CaSrSi3(010) surface (Cmcm, #63) | DFT-LDA | surface energy σ 0.7 J m⁻²
Ni5Fe4(301) surface (I4/mmm, #139) | RPBE | RPBE-calculated oxygen adsorption energy ΔE_O* -0.499 eV